DFT results

LDA run on WCu2Al (space group P4/mmm) finished: heat of formation = 0.02 eV/atom
PBEsol run on In5As2Sb3 (space group Imm2) finished: heat of formation = -0.11 eV/atom
PBEsol run on BrCdCl5RbY (space group P1, No. 1) finished: heat of formation = -1.87 eV/atom
r2SCAN+rVV10 run on Al2InNi3 (space group P4/mmm, No. 123) finished: heat of formation = -0.49 eV/atom